TiSi₂O₆ (C222, orthorhombic), at 12 GPa
functional: PBEsol
calculated min. direct gap: 4.425 eV

ordered Si₀.₂₅Ge₀.₇₅O₂ (Immm, orthorhombic)
functional: PBEsol+D3
calculated min. direct gap: 1.910 eV

M'-lutetium tantalate (P2/c, monoclinic), +1.5% uniaxial strain along [010], other dimensions held
functional: PBEsol
calculated min. direct gap: 4.351 eV

TiSn₃S₆Se₂ (Cm, monoclinic), +2.4% biaxial strain in the (001) plane
functional: PBEsol
calculated min. direct gap: 0.189 eV